First-principles data

Within r2SCAN meta-GGA, interstitial Zn in zincblende AlAs (charge state +2) is found to have an isotropic on-site force constant of Zn of 5.3 eV/Å².
Interstitial Zn in α-Al2O3 [R-3c] (charge state +2) was studied in HSE06 hybrid DFT, where its on-site spring constant k_min of zinc in the most compliant direction equals 15.8 eV/Å², its intermediate principal value of the onsite force-constant tensor Φ_ii of the zinc atom equals 15.8 eV/Å² and its on-site force constant of Zn along the stiffest direction equals 29.9 eV/Å².
A Zn dopant on an Al site in zincblende AlP [F-43m] (charge state -1) was studied in r2SCAN meta-GGA, where its isotropic on-site force constant of Zn equals 7.1 eV/Å².
A Zn dopant on an In site in wurtzite InN (charge state -1) was studied in GGA-PBEsol (remark: the host's gap nearly or wholly closes in this functional), where its on-site spring constant k_min of zinc in the most compliant direction equals 7.8 eV/Å², its intermediate principal value of the onsite force-constant tensor Φ_ii of the zinc atom equals 7.8 eV/Å² and its on-site force constant of Zn along the stiffest direction equals 8.0 eV/Å².